DFT results

At the transition-state theory with Eckart tunneling on PBE0-D3(BJ)//ωB97X-D3(BJ) level, the gas-phase ligand exchange BCl2CH3 + Al(CH3)3 → BCl(CH3)2 + Al(CH3)2Cl (remark: not checked against measurements; overstated, as the saddle lies below the reactants) shows a log10 of the high-pressure-limit rate constant (cm³ molecule⁻¹ s⁻¹) at 100 °C of -14.2, a log10 of the high-pressure-limit rate constant (cm³ molecule⁻¹ s⁻¹) at 200 °C of -14.3, a log10 of the high-pressure-limit rate constant (cm³ molecule⁻¹ s⁻¹) at 300 °C of -14.3 and a log10 of the high-pressure-limit rate constant (cm³ molecule⁻¹ s⁻¹) at 400 °C of -14.3.

According to transition-state theory with Eckart tunneling on PW6B95-D3(BJ)//ωB97X-D3(BJ), the gas-phase ligand exchange MoF5 + SiH2I2 → MoF4I + SiH2FI (remark: not checked against measurements) has a log10 of the high-pressure-limit rate constant (cm³ molecule⁻¹ s⁻¹) at 100 °C of -16.4, a log10 of the high-pressure-limit rate constant (cm³ molecule⁻¹ s⁻¹) at 200 °C of -16.2, a log10 of the high-pressure-limit rate constant (cm³ molecule⁻¹ s⁻¹) at 300 °C of -16.0 and a log10 of the high-pressure-limit rate constant (cm³ molecule⁻¹ s⁻¹) at 400 °C of -15.9.